DFT results

Q: What does AM05 give for LuAgTe₂ (100) in No. 113 (10.3 Å thick)?
A: The ionization potential is 5.17 eV.

Q: What does DFT-PBEsol give for a substitutional In impurity at the Pd site (In_Pd) in TaPd in No. 129 (1 of 16 replaced)?
A: The ΔE_sub is 1.38 eV.